First-principles data

Compound  Case  Functional  Remark  Result
an O vacancy near the interface of HfO2/SiO2 on Si(001)  0.8 Å into the amorphous SiO2 from interface 3, the second interface of SiO2 with HfO2, at a site bonded to 2 Hf + 1 Si  DFT-HSE06  one site in one model; one charge is only metastable; the defect moves or rebonds away from this site; not converged with the cell's size; this method missed its lab check  (+1/0) charge transition level above the Si VBM -0.78 eV; trap level depth E_c − E_t for the +1/0 transition, relative to E_c of silicon 1.91 eV; E_t − E_v (+1/0), a-HfO₂ 2.44 eV; E_C − E_t (+1/0, a-HfO₂) 3.12 eV; E_t − E_v (+1/0), a-SiO₂ 3.07 eV; E_C − E_t (+1/0, a-SiO₂) 4.41 eV
interstitial H near the interfaces of the Si(001)/SiO₂/ZrO₂ stack  0.7 Å into amorphous SiO₂ from interface 2, the first SiO₂/ZrO₂ interface, bonded to 1 O at charge +1 and to 2 Zr at charge -1  TASK  one site in one model; one charge is only metastable; the H stays a proton, with its electrons on the stack's own atoms; the same calculation in HSE06 missed its lab check  (+1/0) charge transition level above the Si VBM 1.22 eV
oxygen vacancy near the SiO₂/Si(001) interface  site in the amorphous SiO₂ film, 3.1 Å off interface 2, CN = 2 (Si)  DFT-HSE06  one site in one model; one charge is only metastable; the carrier is trapped on other atoms nearby; its rebonding leaves an atom further out short of a bond; the defect moves or rebonds away from this site; this method missed its lab check  (+1/0) charge transition level above the Si VBM -1.23 eV; trap level depth E_c − E_t for the +1/0 transition, relative to E_c of silicon 2.36 eV; E_t − E_v (+1/0), a-SiO₂ 2.57 eV; E_C − E_t (+1/0, a-SiO₂) 4.90 eV
complex of hydrogen with silicon-site gold close to where Si₄O₅N₂ meets (001)-oriented Si  in the silicon, 3.4 Å away from interface 1  DFT-HSE06  one site in one model; not checked against measurements  (+1/0) charge transition level above the Si VBM 0.02 eV; (0/-1) charge transition level above the Si VBM 0.73 eV